DFT results

polar orthorhombic ZrO2, Pd(Zr), in the growth that favours it most, with chemical potentials relative to the elements of -0.08 eV for Pd and -8.99 eV for Zr; r2SCAN with HSE06 band edges (remark: not checked against measurements); formation energy with Fermi level in mid gap 1.43 eV
fluorite CaF2, Ti(Ca), with the pure elements as reservoirs; r2SCAN with HSE06 band edges (remark: not checked against measurements); formation energy with Fermi level in mid gap 1.98 eV; most stable charge with Fermi level in mid gap 1 e